Computed values

Calculations on Nb2 O8 Ti1 Zn1 [C2/c, #15] with r2SCAN yield a formation enthalpy of -2.82 eV/atom. With r2SCAN+rVV10, we obtain for Sc2TeS [R-3m] a net spin moment of 0.00 μB per atom.